Computed values

## amorphous 2:1:3 indium-gallium-zinc oxide, O atom (bonded to 2 In and 2 Zn at 1.99 to 2.23 Å), sample 5, generated by quenching, no defect introduced
r²SCAN with semicore states results
remark: such values missed their lab check; a learned potential made the glass
¹⁷O QCC (C_Q): 2.51 MHz

## CoH(PF3)4* → CoH(PF3)3* + PF3* on Co-precovered, Si-terminated CoSi2(111) (6.1 Co/nm²), slab cell with a surface area of 1.49 nm²
r²SCAN+rVV10//rev-vdW-DF2 results
remark: the same calculation in rev-vdW-DF2 missed its lab check on clean surfaces' barriers; may include the slab's own magnetism; the program warned about an electronic state; no saddle, as the path falls straight to the products; further bonds break past the saddle; the top lies below the separated reactants or products
apparent activation energy along the proposed path, relative to the reactant in the gas phase: -1.24 eV

## Ta36Al54C10 in amorphous form, melted and then quenched
r²SCAN on PBEsol geometries results
remark: a learned potential made the glass
rough Ta-derived fraction of the atom-projected DOS at the Fermi level: 86 %
rough Al-derived fraction of the atom-projected DOS at the Fermi level: 11 %
rough C-derived fraction of the atom-projected DOS at the Fermi level: 3 %

## zincblende zinc selenide, V_Se, defect charge +2, carrier-phonon scattering not included
r²SCAN + T-matrix and Boltzmann transport results
remark: this method missed its lab check on dopants that give free carriers; the defect's scattering is probably a little low; a lower structure may have been missed; this charge state may not be the stable one
lattice thermal conductivity κL (300 K, 1e17 defects/cm³): 18.2 W m-1 K-1
phonon thermal conductivity at 300 K and a defect density of 1 × 10¹⁸ cm⁻³: 17.9 W m-1 K-1
lattice heat conductivity for 1 × 10¹⁹ defects per cubic centimeter at 300 K: 16.0 W m-1 K-1
κ_latt(300 K) at a defect concentration of 1×10²⁰ cm⁻³: 9.37 W m-1 K-1
kL (300 K, defect conc. 1e21 cm⁻³): 3.64 W m-1 K-1